formula	symmetry	system	functional	remark	result
Zn4CdS3Te2	#160	-	Stillinger-Weber (force field)	-	elastic modulus C44 27.90 GPa; Poisson's ratio (Voigt–Reuss–Hill average) 0.325; polycrystalline longitudinal sound velocity 5.278 km s⁻¹; vt (polycrystal) 2.689 km s⁻¹; elastic Debye temperature θD 310.0 K
GaYN2	#115	-	AM05	-	calculated Eg 0.4 eV
Pb2Au2La	#139	-	MS2	doubtful: it includes the strain energy of another functional's geometry	formation energy per atom -0.3 eV atom⁻¹
LuWO4	P2/c	at 20 GPa	DFT (PBEsol)	without LO-TO splitting	highest phonon wavenumber at q = 0 (without LO–TO splitting) 891 cm^-1